[rev-vdW-DF2] atomic N/TaC(100), clean surface, coverage 0.78 per nm²: shortest bond from adsorbate N to surface Ta = 2.17 Å